Ti8C3N2 [C2/m], (110) surface, 10.2 Å film by DFT (PBEsol) → surface energy per unit area 2.63 J/m²
BaCaSb [P4/nmm], (001) surface, 17.6 Å film by HSE06 hybrid DFT (remark: doubtful: it includes the strain energy of another functional's geometry) → surface energy per unit area 0.25 J/m²
Nb2V3Al (10-10) [P6_3/mmc], thickness t = 12.7 Å by DFT (PBEsol) → surface energy per unit area 2.70 J/m²
Au6Sn2Bi (001) [C2/c], thickness t = 3.5 Å by vdW-DF2 (remark: doubtful: it includes the strain energy of another functional's geometry) → surface energy per unit area 0.36 J/m²
Cd2Zn3Se5 [R3m], (11-20) surface, 4.1 Å film by DFT (PBEsol) → surface energy per unit area 0.29 J/m²
BaBePH [P3m1], (11-20) surface, 17.9 Å film by r²SCAN+D4 → surface energy per unit area 0.66 J/m²
LaCoC (010) [P2_1/c], thickness t = 6.2 Å by DFT-LDA (remark: doubtful: it includes the strain energy of another functional's geometry) → surface energy per unit area 1.59 J/m²
RhPt4Al5 [P4/m], (101) surface, 11.3 Å film by r2SCAN meta-GGA → surface energy per unit area 1.63 J/m²
CdZn4Se2Te3 (11-20) [R3m], thickness t = 8.4 Å by PET-OMat-S (machine-learned potential) → surface energy per unit area 0.16 J/m²
PtNiAl2 (110) [Fm-3m], thickness t = 10.5 Å by MACE-MPA-0 (machine-learned potential) → surface energy per unit area 1.12 J/m²
Hf2ZrN2 (11-20) [R3m], thickness t = 6.4 Å by DFT (PBEsol) → surface energy per unit area 2.49 J/m²
PdPb2 (100) [I4/mcm], thickness t = 6.9 Å by r2SCAN meta-GGA → surface energy per unit area 0.44 J/m²